First-principles data

zincblende GaP, vacancy-vacancy pair (V_P–V_Ga), charge +2, spin 1, about Cs symmetry, nucleus: P with 4 Ga at 2.36 to 2.37 Å, 7.63 Å from the atom with the most spin, mean of 2 alike / HSE (remark: the isotropic part lacks core polarization) / isotropic ³¹P hyperfine coupling constant: 14.0 MHz / ³¹P anisotropic hyperfine coupling constant b (A∥ = a + 2b): 6.53 MHz
4H-SiC, H-P pair (H_i–P_C), 4H polytype, charge +1, spin 1/2, on the hexagonal site of C, about Cs symmetry, nucleus: P with 1 H at 1.72 Å and 4 Si at 2.15 to 2.18 Å, part of the defect, 1.72 Å from the atom with the most spin / PBEsol on HSE06 geometries (remark: this charge is never the stable one; the isotropic part lacks core polarization; in a test radical the isotropic part was over 25% off the all-electron value) / isotropic ³¹P hyperfine coupling constant: 146 MHz / ³¹P anisotropic hyperfine coupling constant b (A∥ = a + 2b): 20.4 MHz
α-Al2O3 (space group R-3c), P on O's site, charge 0, spin 1/2, about C2 symmetry, nucleus: P with 4 Al at 2.12 to 2.24 Å, part of the defect and with the most spin / r²SCAN on HSE06 geometries (remark: the isotropic part lacks core polarization) / isotropic ³¹P hyperfine coupling constant: 178 MHz / ³¹P anisotropic hyperfine coupling constant b (A∥ = a + 2b): 267 MHz
quartz (SiO2) (space group P3221), P atom occupying an O lattice site, charge 0, spin 1/2, about C1 symmetry, nucleus: P with 2 Si at 2.16 to 2.17 Å, part of the defect and with the most spin / PBEsol on HSE06 geometries (remark: the isotropic part lacks core polarization; in a test radical the isotropic part was over 25% off the all-electron value) / isotropic ³¹P hyperfine coupling constant: 130 MHz / ³¹P anisotropic hyperfine coupling constant b (A∥ = a + 2b): 270 MHz
β-Si3N4, P-P pair (P_Si–P_Si), charge -1, spin 1/2, about C1 symmetry, nucleus: P with 4 N at 1.54 to 1.70 Å, part of the defect, 4.57 Å from the atom with the most spin / PBEsol on HSE06 geometries (remark: this charge is never the stable one; the isotropic part lacks core polarization; in a test radical the isotropic part was over 25% off the all-electron value) / isotropic ³¹P hyperfine coupling constant: -0.32 MHz / ³¹P anisotropic hyperfine coupling constant b (A∥ = a + 2b): 0.26 MHz
zincblende InP (space group F-43m), O atom occupying a P lattice site, charge 0, spin 1/2, about Td symmetry, nucleus: P with 4 In at 2.56 Å, 7.23 Å from the atom with the most spin, mean of 12 alike, the higher in isotropic coupling's size of 2 such / DD-PBE0 on HSE06 geometries (remark: the isotropic part lacks core polarization) / isotropic ³¹P hyperfine coupling constant: 3.72 MHz / ³¹P anisotropic hyperfine coupling constant b (A∥ = a + 2b): 0.47 MHz
Si2N2O (space group Cmc21), P on Si's site, charge 0, spin 1/2, about C1 symmetry, nucleus: P with 1 O at 1.69 Å and 3 N at 1.70 to 1.81 Å, part of the defect and with the most spin / HSE (remark: this charge is never the stable one; the isotropic part lacks core polarization) / isotropic ³¹P hyperfine coupling constant: 3189 MHz / ³¹P anisotropic hyperfine coupling constant b (A∥ = a + 2b): 124 MHz
zincblende Si0.5Ge0.5, vacancy-P pair (V_Si–P_Ge), an ordered alloy, charge -1, spin 1, about C3v symmetry, nucleus: P with 3 Si at 2.30 Å, part of the defect, 3.72 Å from the atom with the most spin / HSE (remark: the ground state is unsure; the isotropic part lacks core polarization) / isotropic ³¹P hyperfine coupling constant: -10.7 MHz / ³¹P anisotropic hyperfine coupling constant b (A∥ = a + 2b): 0.02 MHz